Computed values

| compound | symmetry | theory | remark | density of states within about 0.4 eV of the Fermi level [states/eV per atom] | spin polarisation near the Fermi level [%] | largest spin moment on one atom [μB] |
|---|---|---|---|---|---|---|
| tetragonal Y2MnIr4Si3 | P-4m2, no. 115 | HSE | not the ground state | 0.387 | -0.62 | 4.051 |
| rhombohedral Zr3VSe8 | R-3m, no. 166 | vdW-DF | - | 0.400 | 70.39 | 1.501 |